DFT results

amorphous InGaZnO4 (a-InGaZnO4), H atom (neighbours Zn at 1.66 Å (which has 3 O), In at 1.95 Å (4 O); nearest O at 2.75 and 2.78 Å) at an O vacancy holding two H (charge 0; as two H on metals; the missing O was bonded to 3 In and 1 Zn; nearest metals In at 2.1 Å, In at 2.3 Å, Zn at 2.3 Å, In at 2.4 Å and Zn at 2.9 Å)
functional: DFT (r2SCAN)
remark: such values missed their lab check, which had only other elements; a learned potential made the glass; includes a lasting rearrangement of the glass
²H quadrupole coupling C_Q (eQV_zz/h): 0.048 MHz
EFG asymmetry parameter η: 0.65